DFT results

Compound; Space group; Theory; Lowest Γ-point phonon frequency excluding acoustic modes (imaginary reported as negative) [cm-1]
orthorhombic Lu₂InN₃; Immm, #71; GGA-PBE; 95.85
tetragonal Mg₂GeTiO₆; P4/mmm, #123; MACE-MPA-0 (machine-learned potential); -226.6